{"formula": "amorphous indium gallium zinc oxide with an atomic ratio of In:Ga:Zn = 3:2:1", "case": "O atom (neighbours Ga at 1.84 Å (which has 4 O), Zn at 2.11 Å (5 O), In at 2.18 Å (6 O), In at 2.20 Å (6 O)), defect-free, quenched sample 5, 1 eV broadening, energy scale calibrated to ZnO's measured peak", "xc": "r2SCAN with a full core hole", "remark": "such values missed their lab check; a learned potential made the glass", "O K-edge onset energy (σ = 0.25 Mb) [eV]": 532.23, "E_centroid (O K-edge XAS, 528–548 eV) [eV]": 538.44, "O K-edge XANES peak energy (peak 1 of 2) [eV]": 536.6, "O K-edge XAS peak position (peak 2 of 2) [eV]": 541.5}
{"formula": "a-Ga-Zn-O (cation ratio Ga:Zn = 1:5)", "case": "O atom (neighbours Ga at 1.88 Å (which has 4 O), Zn at 1.95 Å (4 O), Zn at 1.99 Å (4 O), Zn at 2.01 Å (5 O)), defect-free, quenched sample 3, 1 eV broadening, energy scale calibrated to ZnO's measured peak", "xc": "r2SCAN with a full core hole", "remark": "such values missed their lab check; a learned potential made the glass", "O K-edge onset energy (σ = 0.25 Mb) [eV]": 532.59, "E_centroid (O K-edge XAS, 528–548 eV) [eV]": 539.12, "O K-edge XANES peak energy (peak 1 of 3) [eV]": 534.5, "O K-edge XAS peak position (peak 2 of 3) [eV]": 538.0, "O K-edge absorption peak energy (3rd of 3 peaks) [eV]": 544.7}
{"formula": "a-Ga2O3", "case": "O atom (neighbours Ga at 1.83 Å (which has 4 O), Ga at 1.89 Å (5 O), Ga at 2.01 Å (6 O)), defect-free, quenched sample 6, 1 eV broadening, energy scale calibrated to ZnO's measured peak", "xc": "r2SCAN with half a core hole", "remark": "such values missed their lab check; a learned potential made the glass", "O K-edge onset energy (σ = 0.25 Mb) [eV]": 533.04, "E_centroid (O K-edge XAS, 528–548 eV) [eV]": 539.41, "O K-edge XANES peak energy (peak 1 of 3) [eV]": 536.3, "O K-edge XAS peak position (peak 2 of 3) [eV]": 538.0, "O K-edge absorption peak energy (3rd of 3 peaks) [eV]": 539.9}
{"formula": "amorphous In-Ga oxide (In:Ga = 1:2)", "case": "O atom (neighbours Ga at 1.82 Å (which has 4 O), Ga at 1.96 Å (3 O), In at 2.10 Å (5 O); 2.35 Å from the defect) at an O vacancy (charge 0; the missing O was bonded to 1 In and 2 Ga; nearest metals Ga at 1.5 Å, In at 1.9 Å, Ga at 2.4 Å, In at 3.2 Å and Ga at 3.6 Å), 1 eV broadening, energy scale calibrated to ZnO's measured peak", "xc": "LAK with a full core hole on r2SCAN geometries", "remark": "such values missed their lab check; a learned potential made the glass", "O K-edge onset energy (σ = 0.25 Mb) [eV]": 531.83, "E_centroid (O K-edge XAS, 528–548 eV) [eV]": 538.51, "O K-edge XANES peak energy (peak 1 of 2) [eV]": 533.6, "O K-edge XAS peak position (peak 2 of 2) [eV]": 537.1}
{"formula": "amorphous In-Ga-Zn oxide (In:Ga:Zn = 2:3:1)", "case": "O atom (neighbours Ga at 1.86 Å (which has 4 O), In at 2.05 Å (5 O), Ga at 2.23 Å (5 O)), defect-free, quenched sample 6, 1 eV broadening, energy scale calibrated to ZnO's measured peak", "xc": "r2SCAN with half a core hole", "remark": "such values missed their lab check; a learned potential made the glass", "O K-edge onset energy (σ = 0.25 Mb) [eV]": 531.66, "E_centroid (O K-edge XAS, 528–548 eV) [eV]": 538.40, "O K-edge XANES peak energy (peak 1 of 3) [eV]": 534.2, "O K-edge XAS peak position (peak 2 of 3) [eV]": 536.1, "O K-edge absorption peak energy (3rd of 3 peaks) [eV]": 544.7}
{"formula": "amorphous indium gallium zinc oxide with an atomic ratio of In:Ga:Zn = 2:1:3", "case": "O atom (neighbours Ga at 1.90 Å (which has 4 O), Zn at 2.04 Å (4 O), Zn at 2.19 Å (4 O), In at 2.21 Å (5 O); 2.19 Å from the defect) at an O vacancy (charge 0; the missing O was bonded to 3 In and 1 Zn; nearest metals In at 2.2 Å, In at 2.3 Å, Zn at 2.4 Å, Zn at 3.2 Å and Zn at 3.2 Å), 1 eV broadening, energy scale calibrated to ZnO's measured peak", "xc": "LAK with a full core hole on r2SCAN geometries", "remark": "such values missed their lab check; a learned potential made the glass; it may ionize in a larger cell; includes a lasting rearrangement of the glass", "O K-edge onset energy (σ = 0.25 Mb) [eV]": 532.07, "E_centroid (O K-edge XAS, 528–548 eV) [eV]": 538.33, "O K-edge XANES peak energy (peak 1 of 2) [eV]": 534.4, "O K-edge XAS peak position (peak 2 of 2) [eV]": 546.7}
{"formula": "a-In-Zn-O (cation ratio In:Zn = 2:1)", "case": "O atom (neighbours Zn at 2.12 Å (which has 4 O), In at 2.12 Å (6 O), In at 2.19 Å (6 O), In at 2.30 Å (6 O)), defect-free, quenched sample 6, 1 eV broadening, energy scale calibrated to ZnO's measured peak", "xc": "r2SCAN with half a core hole", "remark": "such values missed their lab check; a learned potential made the glass", "O K-edge onset energy (σ = 0.25 Mb) [eV]": 531.48, "E_centroid (O K-edge XAS, 528–548 eV) [eV]": 538.25, "O K-edge XANES peak energy (peak 1 of 3) [eV]": 533.3, "O K-edge XAS peak position (peak 2 of 3) [eV]": 537.2, "O K-edge absorption peak energy (3rd of 3 peaks) [eV]": 540.2}
{"formula": "a-InGaZnO4 cooled at a rate of 270 × 10¹² K/s", "case": "hydroxyl's O at interstitial H (charge +1)", "xc": "r2SCAN with a full core hole", "remark": "such values missed their lab check; a learned potential made the glass; some sites include a lasting rearrangement of the glass", "site-averaged O K-edge XANES onset energy (36 sites, 0.25 Mb cross-section criterion, 1 eV broadening, energy scale aligned with the measured ZnO peak) [eV]": 533.52, "minimum O K-edge absorption onset over 36 sites (cross-section threshold 0.25 Mb, 1 eV broadening, calibrated to the measured ZnO peak) [eV]": 532.70, "photon energy at which the O K-edge absorption cross-section rises to 0.25 Mb (highest of 36 sites, 1 eV broadening, calibrated on the experimental ZnO peak) [eV]": 534.27, "1σ width of the distribution of O K-edge absorption onset energies over 36 sites [eV]": 0.41, "mean E_onset at the O K edge (7 sites bonded to 2 In + 1 Zn, threshold 0.25 Mb, broadening 1 eV, calibrated to expt. ZnO peak) [eV]": 533.19, "mean E_onset at the O K edge (4 sites bonded to 1 In + 1 Ga, threshold 0.25 Mb, broadening 1 eV, calibrated to expt. ZnO peak) [eV]": 533.62}
{"formula": "a-In-Zn-O (cation ratio In:Zn = 1:3)", "case": "O atom (neighbours Zn at 1.96 Å (which has 4 O), Zn at 2.00 Å (5 O), In at 2.10 Å (5 O), In at 2.47 Å (6 O)), defect-free, quenched sample 7, 1 eV broadening, energy scale calibrated to ZnO's measured peak", "xc": "r2SCAN with a full core hole", "remark": "such values missed their lab check; a learned potential made the glass", "O K-edge onset energy (σ = 0.25 Mb) [eV]": 531.81, "E_centroid (O K-edge XAS, 528–548 eV) [eV]": 538.27, "O K-edge XANES peak energy (peak 1 of 2) [eV]": 534.0, "O K-edge XAS peak position (peak 2 of 2) [eV]": 543.8}